We ran r2SCAN+D3(BJ) on Hf_i^{0} in Sn2HfS5Se (space group P3m1, No. 156) (supercell size: 36 atoms, reference: pure elements) (remark: doubtful) and found that its ΔE_f is -1.81 eV.

We ran optB86b-vdW on a neutral Hf-on-Ti antisite in a sheet of HfTiS4 (36-atom cell, from the pure elements) (remark: doubtful: it includes the strain energy of another functional's geometry) and found that its ΔE_f is -0.89 eV.

We ran PBE+rVV10L on S_Se^{0} in NaLuSSe (space group I4_1md, No. 109) (supercell size: 32 atoms, reference: pure elements) (remark: doubtful: it includes the strain energy of another functional's geometry) and found that its ΔE_f is -0.48 eV.

We ran DFT (r2SCAN) on Se_Pd^{0} in orthorhombic palladium diselenide (space group Pbca, No. 61) (24-atom simulation cell, Pd-rich chemical potentials) (remark: doubtful: it includes the strain energy of another functional's geometry) and found that its ΔE_f is 2.44 eV.